Computed values

reaction TiCp2* + H* → Ti(Cp)* + CpH* on Si-terminated TiSi(210) (axes b < c < a) by harmonic transition-state theory on optB88-vdW//rev-vdW-DF2 (remark: the same calculation in rev-vdW-DF2 missed its lab check on barriers; the surface itself rearranges; the path may rise further; a lower minimum lies just before the saddle; only an estimate, as no saddle converged) -> log10 k_fwd (s⁻¹ per site, unit coverages) at 200 °C -3.2, log10 k_fwd (s⁻¹ per site, unit coverages) at 300 °C -0.4, log10 k_fwd (s⁻¹ per site, unit coverages) at 400 °C 1.6
gallium nitride (GaN), complex of substitutional B on the Ga site and substitutional Fe on the Ga site, in its lowest form at each charge by HSE06 (remark: not checked against measurements) -> CTL (0/-1) referenced to the valence band edge, cell volume changed hydrostatically by -1.5% 2.613 eV, CTL (0/-1) referenced to the valence band edge, cell volume changed hydrostatically by +1.5% 2.539 eV, (0/-1) charge transition level above the VBM at -2% biaxial strain in the (001) plane 2.586 eV, (0/-1) charge transition level above the VBM at +2% biaxial strain in the (001) plane 2.412 eV, Fermi level above E_V at which the stable charge state changes between 0 and -1, for the lowest-energy defect orientation at -1% strain under uniaxial stress along [100] 2.531 eV, Fermi level above E_V at which the stable charge state changes between 0 and -1, for the lowest-energy defect orientation at +1% strain under uniaxial stress along [100] 2.521 eV
amorphous In-Ga-Zn oxide (In:Ga:Zn = 1:2:1), In atom (bonded to 5 O; 3.82 Å from the defect) at an O vacancy (charge +2; the missing O was bonded to 2 Ga and 1 Zn; nearest metals Zn at 2.1 Å, Ga at 2.3 Å, Ga at 2.9 Å, Ga at 3.0 Å and Zn at 3.7 Å) by LAK on r2SCAN geometries (remark: such values missed their lab check, which had only other elements; a learned potential made the glass) -> ¹¹⁵In quadrupolar coupling constant C_Q 95 MHz
the reaction Rh(MeCp)(chd)* → Rh(chd)* + (MeCp)* on Rh(211) precovered with 7.3 CO per nm², 1.78 nm² cell, chd: 1,3-cyclohexadiene by rev-vdW-DF2 -> Rh–C distance in the transition state, breaking bond 2.34 Å, absolute value of the transition-state imaginary frequency, frozen slab 95 1/cm, net Bader charge of the adsorbate at the transition state 0.42 e, zero-point energy correction to the forward activation energy -0.08 eV
reaction SiHCl3* → SiCl3* + H* on Si-terminated MnP-type RhSi(011) (axes b < a < c) precovered with 3.8 CH2CHCH2 per nm², 1.58 nm² cell by harmonic transition-state theory on r2SCAN+rVV10//rev-vdW-DF2 (remark: the same calculation in rev-vdW-DF2 missed its lab check on clean surfaces' barriers; the layer has a lower arrangement that the search missed; the layer rearranges into a higher form than its reference, and a lower one may exist; may be too fast, as any rise to the separated fragments isn't counted; further bonds break past the saddle) -> log10 of the forward rate constant in s⁻¹ at 200 °C 6.5, log10 of the forward rate constant in s⁻¹ at 300 °C 7.4, log10 of the forward rate constant in s⁻¹ at 400 °C 8.0
dication [Ru(C3H4N2)2(H2O)4]²⁺ in water, octahedral, singlet, ligand bound by 2 ring N, protonated at ring N ×2; ligand, in any protonation state: pyrazole by ωB97M-V/SMD//B3LYP-D4 with no outer waters -> HOMO level -8.007 eV, E_LUMO (possibly a diffuse state) 0.454 eV, ΔG_solv (implicit solvent) -786.0 kJ mol⁻¹, dipole moment (origin at the center of mass) 9.40 D
reaction Ru(EtCp)(dmpd)* → Ru(EtCp)* + dmpd* on Ru(10-15) precovered with 5.9 NH per nm², 1.69 nm² cell, dmpd: 2,4-dimethylpentadienyl by r2SCAN+rVV10//rev-vdW-DF2 (remark: the same calculation in rev-vdW-DF2 missed its lab check on clean surfaces' barriers; the layer rearranges into a higher form than its reference, and a lower one may exist; the search may have missed a lower arrangement of the layer) -> activation energy from the adsorbed reactant 0.76 eV, energy of the activated complex relative to the reactant in the gas phase -1.62 eV
MgO (Fm-3m), Li on Mg's site next to Sc on Mg's site, charge 0, atom: O with 1 Sc at 2.06 Å, 4 Mg at 2.07 to 2.12 Å and 1 Li at 2.24 Å, 2.1 Å from the defect by PBEsol ΔSCF on r2SCAN geometries (remark: such values missed their lab check) -> O 1s BE shift vs. pristine crystal -0.02 eV
In-Ga-Zn oxide (amorphous, 2:3:1 metal atomic ratio), O atom (bonded to 1 In and 2 Ga; 3.31 Å from the defect) at interstitial H (charge -1; as a hydroxyl; nearest metals In at 2.3 Å, Ga at 2.5 Å, Ga at 2.6 Å, Ga at 2.7 Å and Zn at 3.0 Å) by r2SCAN (remark: not checked against measurements; a learned potential made the glass; metals trap two of the electrons, and in HSE06 such forms are almost never as stable as charge +1; includes a lasting rearrangement of the glass; without the cell's charged background, about 0.2 eV higher per unit of positive charge; with the core hole its sign may differ) -> initial-state contribution to the O 1s binding energy shift from the average over O atoms in the defect-free film -0.42 eV, O 1s binding energy shift in the initial-state approximation, relative to the same atom without the defect -0.08 eV
intermediate of the gas-phase oxidative addition MoHCp(CO)2 + CH4 → MoH2(CH3)Cp(CO)2, singlet, with both the old and the new bonds, off the path by PW6B95-D3(BJ)//ωB97X-D3(BJ) (remark: not checked against measurements) -> relative enthalpy at 298 K (vs. separated reactants) -41.8 kJ mol⁻¹
hexagonal lanthanum oxide, complex of substitutional Sr on the La site and H at an interstitial site, charge -1, spin 1/2, about Cs symmetry by DD-PBE0 on HSE06 geometries (remark: this charge is never the stable one) -> total hydrogen spin population 0.65 electrons, total lanthanum spin population 0.01 electrons, total oxygen spin population 0.35 electrons, total strontium spin population 0.00 electrons
wurtzite AlN (P63mc), Sc on Al's site next to Ti on Al's site, charge 0, spin 1/2, about Cs symmetry, nucleus: Al with 4 N at 1.88 to 1.91 Å, 2.98 Å from the atom with the most spin, mean of 2 alike by DD-PBE0 on HSE06 geometries (remark: the isotropic part lacks core polarization) -> ²⁷Al Fermi contact coupling A_iso 3.47 MHz, axial part b of the aluminum-27 hyperfine interaction (A∥ = A_iso + 2b) 0.60 MHz